{"formula": "SiS2", "sg": "Pna21", "case": "(100) surface, 11.7 Å film", "xc": "HSE06", "mean nearest-neighbor separation [Å]": 2.074, "vertical distance between the film's topmost and bottommost nuclei [Å]": 9.428, "shortest interatomic contact [Å]": 1.967}
{"formula": "Ti2Pt", "case": "(100) film, about 8 Å thick, with Ag for the outermost Pt", "xc": "PBEsol", "mean nearest-neighbor separation [Å]": 2.694, "height difference Δz between the highest and lowest atoms [Å]": 6.588, "substituent–host nearest-neighbor distance in the film [Å]": 2.795}
{"formula": "Au3Ag2In", "sg": "P2/m", "case": "(001) surface, 6.4 Å film", "xc": "r²SCAN", "mean nearest-neighbor separation [Å]": 2.856, "vertical distance between the film's topmost and bottommost nuclei [Å]": 4.838, "shortest interatomic contact [Å]": 2.825}
{"formula": "Nb5Cr(010) surface", "sg": "Cmmm", "case": "20.0 Å thick film", "xc": "r²SCAN", "mean nearest-neighbor separation [Å]": 2.674, "vertical distance between the film's topmost and bottommost nuclei [Å]": 17.77, "shortest interatomic contact [Å]": 2.564}
{"formula": "BaZnCl4(001) surface", "sg": "Pbcn", "case": "3.4 Å thick film", "xc": "HSE06", "mean nearest-neighbor separation [Å]": 2.428, "vertical distance between the film's topmost and bottommost nuclei [Å]": 2.908, "shortest interatomic contact [Å]": 2.309}
{"formula": "Y2Cu2O5", "sg": "C2/m", "case": "(010) surface, 7.8 Å film", "xc": "r²SCAN", "mean nearest-neighbor separation [Å]": 1.937, "vertical distance between the film's topmost and bottommost nuclei [Å]": 5.975, "shortest interatomic contact [Å]": 1.833}
{"formula": "K4PdAs2(0001) surface", "sg": "R-3m", "case": "9.2 Å thick film", "xc": "r²SCAN", "mean nearest-neighbor separation [Å]": 2.953, "vertical distance between the film's topmost and bottommost nuclei [Å]": 6.873, "shortest interatomic contact [Å]": 2.353}
{"formula": "Mn2CrGeN(100) surface", "sg": "I4/mcm", "case": "10.3 Å thick film", "xc": "PBEsol", "remark": "doubtful", "mean nearest-neighbor separation [Å]": 1.981, "vertical distance between the film's topmost and bottommost nuclei [Å]": 9.503, "shortest interatomic contact [Å]": 1.808}
{"formula": "Ge3O4(010) surface", "sg": "Pbam", "case": "8.4 Å thick film", "xc": "HSE06", "mean nearest-neighbor separation [Å]": 1.895, "vertical distance between the film's topmost and bottommost nuclei [Å]": 6.923, "shortest interatomic contact [Å]": 1.798}
{"formula": "Ir3RhIn4(100) surface", "sg": "I4/mmm", "case": "9.1 Å thick film", "xc": "r²SCAN", "mean nearest-neighbor separation [Å]": 2.725, "vertical distance between the film's topmost and bottommost nuclei [Å]": 7.276, "shortest interatomic contact [Å]": 2.668}
{"formula": "low cristobalite (SiO2)", "case": "(101) surface plane, 12.3 Å thick film", "xc": "r²SCAN", "mean nearest-neighbor separation [Å]": 1.614, "vertical distance between the film's topmost and bottommost nuclei [Å]": 11.37, "shortest interatomic contact [Å]": 1.603}
{"formula": "Sc3VRu4(110) surface", "sg": "P4/mmm", "case": "8.8 Å thick film", "xc": "r²SCAN", "mean nearest-neighbor separation [Å]": 2.594, "vertical distance between the film's topmost and bottommost nuclei [Å]": 6.876, "shortest interatomic contact [Å]": 2.410}
{"formula": "Hf4CoAg", "sg": "P4/mmm", "case": "(101) surface, 9.1 Å film", "xc": "PBEsol", "mean nearest-neighbor separation [Å]": 2.755, "vertical distance between the film's topmost and bottommost nuclei [Å]": 8.007, "shortest interatomic contact [Å]": 2.434}
{"formula": "ZrIr2Si(001) surface", "sg": "Cmcm", "case": "13.8 Å thick film", "xc": "r²SCAN", "mean nearest-neighbor separation [Å]": 2.445, "vertical distance between the film's topmost and bottommost nuclei [Å]": 12.92, "shortest interatomic contact [Å]": 2.290}
{"formula": "L12 VRh3(311) surface", "case": "5.7 Å thick film", "xc": "r²SCAN", "mean nearest-neighbor separation [Å]": 2.436, "vertical distance between the film's topmost and bottommost nuclei [Å]": 4.488, "shortest interatomic contact [Å]": 2.332}
{"formula": "CoAg3Cu2(100) surface", "sg": "C2/m", "case": "4.1 Å thick film", "xc": "PBEsol", "mean nearest-neighbor separation [Å]": 2.544, "vertical distance between the film's topmost and bottommost nuclei [Å]": 3.024, "shortest interatomic contact [Å]": 2.438}
{"formula": "Ag8Zn2Ga(001) surface", "sg": "C2/m", "case": "12.2 Å thick film", "xc": "r²SCAN", "mean nearest-neighbor separation [Å]": 2.730, "vertical distance between the film's topmost and bottommost nuclei [Å]": 11.42, "shortest interatomic contact [Å]": 2.670}
{"formula": "PtZnIn(110) surface", "sg": "F-43m", "case": "4.3 Å thick film", "xc": "r²SCAN", "mean nearest-neighbor separation [Å]": 2.552, "vertical distance between the film's topmost and bottommost nuclei [Å]": 2.690, "shortest interatomic contact [Å]": 2.477}
{"formula": "CaZrO3(010) surface", "sg": "Cmcm", "case": "20.7 Å thick film", "xc": "HSE06", "mean nearest-neighbor separation [Å]": 2.121, "vertical distance between the film's topmost and bottommost nuclei [Å]": 19.73, "shortest interatomic contact [Å]": 2.030}
{"formula": "Sc3Hf4Zr4(110) surface", "sg": "Immm", "case": "7.7 Å thick film", "xc": "r²SCAN", "mean nearest-neighbor separation [Å]": 3.063, "vertical distance between the film's topmost and bottommost nuclei [Å]": 5.541, "shortest interatomic contact [Å]": 3.004}
{"formula": "Sc2IrO6", "sg": "P42/mnm", "case": "(001) surface, 18.7 Å film", "xc": "r²SCAN", "mean nearest-neighbor separation [Å]": 1.944, "vertical distance between the film's topmost and bottommost nuclei [Å]": 16.93, "shortest interatomic contact [Å]": 1.884}
{"formula": "ScNbGe(001) surface", "sg": "P4/nmm", "case": "7.4 Å thick film", "xc": "r²SCAN", "mean nearest-neighbor separation [Å]": 2.797, "vertical distance between the film's topmost and bottommost nuclei [Å]": 4.959, "shortest interatomic contact [Å]": 2.774}
{"formula": "Sc6GeS5", "sg": "C2/m", "case": "(010) surface, 16.5 Å film", "xc": "r²SCAN", "mean nearest-neighbor separation [Å]": 2.588, "vertical distance between the film's topmost and bottommost nuclei [Å]": 15.00, "shortest interatomic contact [Å]": 2.475}
{"formula": "NbPtGe(11-20) surface", "sg": "P-6m2", "case": "8.6 Å thick film", "xc": "r²SCAN", "mean nearest-neighbor separation [Å]": 2.570, "vertical distance between the film's topmost and bottommost nuclei [Å]": 6.721, "shortest interatomic contact [Å]": 2.394}
{"formula": "Ti2Cr2CN3(11-20) surface", "sg": "R-3m", "case": "7.4 Å thick film", "xc": "PBEsol", "remark": "doubtful", "mean nearest-neighbor separation [Å]": 1.959, "vertical distance between the film's topmost and bottommost nuclei [Å]": 6.018, "shortest interatomic contact [Å]": 1.867}
{"formula": "Zr4Se3Te5", "sg": "Pm", "case": "sheet, 1 layer", "xc": "r2SCAN+D3(BJ)", "mean nearest-neighbor separation [Å]": 2.777, "height difference Δz between the highest and lowest atoms [Å]": 3.693, "a [Å]": 3.919, "b lattice parameter [Å]": 13.58}
{"formula": "ZrPtSi(10-10) surface", "sg": "P6_3mc", "case": "7.3 Å thick film", "xc": "r²SCAN", "mean nearest-neighbor separation [Å]": 2.540, "vertical distance between the film's topmost and bottommost nuclei [Å]": 5.841, "shortest interatomic contact [Å]": 2.367}
{"formula": "GaSnBi(100) surface", "sg": "I4mm", "case": "12.0 Å thick film", "xc": "r²SCAN", "mean nearest-neighbor separation [Å]": 2.961, "vertical distance between the film's topmost and bottommost nuclei [Å]": 10.24, "shortest interatomic contact [Å]": 2.749}
{"formula": "Ti6RuFe", "case": "(100)-cut slab, approximately 11 Å in thickness, {110}-oriented in the parent tetragonal frame, cobalt in place of the outermost iron", "xc": "PBEsol", "mean nearest-neighbor separation [Å]": 2.558, "height difference Δz between the highest and lowest atoms [Å]": 8.427, "substituent–host nearest-neighbor distance in the film [Å]": 2.436}
{"formula": "Y2CuTe(100) surface", "sg": "Cmcm", "case": "8.1 Å thick film", "xc": "r²SCAN", "mean nearest-neighbor separation [Å]": 2.888, "vertical distance between the film's topmost and bottommost nuclei [Å]": 7.135, "shortest interatomic contact [Å]": 2.549}
{"formula": "BaYIn2(110) surface", "sg": "P4/mmm", "case": "11.0 Å thick film", "xc": "r²SCAN", "mean nearest-neighbor separation [Å]": 3.262, "vertical distance between the film's topmost and bottommost nuclei [Å]": 9.315, "shortest interatomic contact [Å]": 3.021}
{"formula": "Ti2CO(110) surface", "sg": "I4_1/amd", "case": "6.0 Å thick film", "xc": "r²SCAN", "mean nearest-neighbor separation [Å]": 1.997, "vertical distance between the film's topmost and bottommost nuclei [Å]": 4.528, "shortest interatomic contact [Å]": 1.974}